Simulation summary

formula	space group	case	functional	remark	result
cubic CrCu₃	#221	-	PBEsol+DMFT	-	theoretical band gap 0.00 eV
monoclinic PdAg₄Sn	#12	-	PBEsol	without LO-TO splitting	highest zone-center phonon frequency 180 cm-1
trigonal GeSb₄Te₇	-	+1.5% axial strain in the [112̄0] direction	rVV10	without LO-TO splitting	highest zone-center phonon frequency 157 cm-1
trigonal AlSiCN	#156	-	PET-OMAD-S (machine-learned potential)	-	volume 10.4 Å³/atom